{"formula": "Ta3Si5C8", "sg": "Pm", "case": "Al replacing Si (site 4 of 5), 1/10 substitution", "xc": "PBEsol", "density of states within about 0.4 eV of the Fermi energy [states/eV per atom]": 0.359}
{"formula": "B2Al3N5", "sg": "Imm2", "xc": "r2SCAN", "me* [m₀]": 0.39}
{"formula": "chalcopyrite AgAlS2", "sg": "I-42d", "case": "Ru substituting for Al, 1 in 10", "xc": "HLE16", "total spin moment per cell [μ_B]": 0.998, "largest single-site spin moment (m_max) [μ_B]": 0.789}
{"formula": "CuAl7", "sg": "Cm", "case": "Pb replacing Al (next to 8 Al and 4 Cu), 1/42 substitution", "xc": "rMS-RPBEl", "density of states within about 0.4 eV of the Fermi energy [states/eV per atom]": 0.350}